DFT results

With HSE06 on r²SCAN+rVV10 geometries, we obtain for layered hexagonal (held flat) GaN with Be on 8.33% of the cation sites and O on 8.33% of the anion sites (stress-free, one quasi-random Ga44Be4N44O4 cell) (remark: not checked against measurements) a VBM position with the wurtzite VBM as zero, anion-aligned of 0.45 eV and a CBO with respect to the wurtzite phase (anion-aligned, positive if higher than in wurtzite) of -0.05 eV.
Calculations on MoO2Br2 adsorbed on a full inhibitor layer of acetic acid (bound by AcOH + OH* → C2H3O2* + H2O; 3.4 per nm²), less one molecule per cell, on amorphous SiO2 with 4.1×10¹⁴ OH/cm² (1.45 nm² of surface per supercell) with r²SCAN+rVV10 (remark: one patch of a glass that a learned potential made; the slab has a lower form) yield a shortest Mo–O distance between the molecule and the surface (Mo in the molecule, O in the surface) of 2.45 Å, a z(Mo, precursor) − z(top heavy atom, undisturbed layer) of -1.3 Å and a net QTAIM (Bader) charge of the adsorbed species of -0.01 e.
Calculations on Mo(C6H6)2 adsorbed on a full inhibitor layer of acetylacetone (enol) (bound by Hacac + OH* → C5H7O2* + H2O; 3.6 per nm²) on amorphous Al2O3 with 7.2×10¹⁴ OH/cm² (A = 1.11 nm², P = 10 Pa) with transition-state theory on r²SCAN+rVV10 (remark: not checked against measurements; a structure isn't fully relaxed; one patch of a glass that a learned potential made; the slab has a lower form; with estimated vibrations) yield a log10 θeq of the intact molecule at 250 °C, neglecting reactions of -6.8.
With LAK on r²SCAN geometries, we obtain for an O atom (bonded to 2 Ga and 1 Zn; 2.84 Å from the defect) at interstitial H (charge -1; as a hydroxyl; nearest metals Ga at 2.6 Å, Zn at 2.6 Å, Ga at 2.7 Å, Zn at 2.7 Å and In at 3.0 Å) in a-InGaZnO4 model prepared by cooling at 270 K/ps (remark: such values missed their lab check; a learned potential made the glass; it may ionize in a larger cell; metals trap two of the electrons, and in HSE06 such forms are almost never as stable as charge +1; includes a lasting rearrangement of the glass) a C_Q(¹⁷O) of 5.37 MHz.
Calculations on a wurtzite GaN(0001) film sandwiched between two Pt(111) electrodes under short-circuit boundary conditions (8-cation-plane slab, fcc Pt epitaxially strained to the slab, atomically abrupt contacts, no domain walls) with r²SCAN+rVV10 (remark: the same calculation in HSE06 missed its lab check; in GaN, electron barriers came out too high and hole barriers too low) yield an n-type Schottky barrier with polarisation pointing away from the interface of 1.41 eV, an n-type Schottky barrier with polarisation pointing towards the interface of 1.52 eV, an EF − EV at the interface that the polarisation points away from of 0.91 eV and a Schottky barrier for holes ΦBp (P toward the contact) of 0.80 eV.
Calculations on the reaction Mo(PhEt)2(g) + 8 HCHO(g) → Mo(s) + 8 C2H2(g) + 8 CO(g) + 10 H2(g) (PhEt: ethylbenzene) with rev-vdW-DF2 (remark: this method missed its lab check, putting depositions too far uphill) yield a reaction energy from total electronic energies of 23.00 eV, a reaction free energy at 200 °C with each gas at 1 bar of 8.68 eV, a reaction free energy at 300 °C with each gas at 1 bar of 6.22 eV and a reaction free energy at 400 °C with each gas at 1 bar of 3.74 eV.
Calculations on the gas-phase dissociation PhCOOH → Ph + HOCO (parent molecule: benzoic acid) with PBE0-D3(BJ)//ωB97X-D3(BJ) (remark: not checked against measurements) yield a dissociation energy at 0 K of 4.54 eV.
Calculations on D022 Al3Ti(112) with one adsorbed O atom per cell (slab cell with in-plane area A = 110 Å^2) with r²SCAN + Boltzmann transport (remark: this method missed its lab check on pure metals) yield a surface diffuseness 1 − p (0 = fully specular) of 0.805, a direction-averaged (ρ − ρ_bulk)·d per surface of a thick film of 20.32 μΩ cm nm, a (ρ − ρ_bulk)·d per surface of a thick film, current parallel to [11-1] of 23.37 μΩ cm nm, a (ρ − ρ_bulk)·d per surface of a thick film, current parallel to [1-10] of 17.27 μΩ cm nm, a diffuse scattering cross section per defect of 12.8 Å² and an increase in ρt over the clean surface, normalized to 1 defect per nm² of 3.23 μΩ cm nm.